Calculated properties

At the hybrid DFT (HSE06) level, MnScS2 (P4/mmm) (remark: doubtful: it includes the strain energy of another functional's geometry) shows a ScS–MnS mixing energy (Fm-3m endmembers as reference) of 17.83 meV/atom.
At the hybrid DFT (HSE06) level, Mn3ScS4 (Pm-3m) (remark: not the ground state; doubtful: it includes the strain energy of another functional's geometry) shows a ScS–MnS mixing energy (Fm-3m endmembers as reference) of 2.673 meV/atom.
At the DFT (PBEsol) level, MnSc3S4 (Pm-3m) (remark: doubtful: the cell and its end members may not have kept one structure) shows a ScS–MnS mixing energy (Fm-3m endmembers as reference) of -14.86 meV/atom.